Computed values

We ran ωB97X-D3(BJ) on gaseous AlHMeCl⁻ (doublet, anion of: chlorohydrido(methyl)aluminium) and found that its sum of Hirshfeld atomic spin populations over the methyl ligand is 0.09 and its Hirshfeld spin population on the Cl atom is 0.06.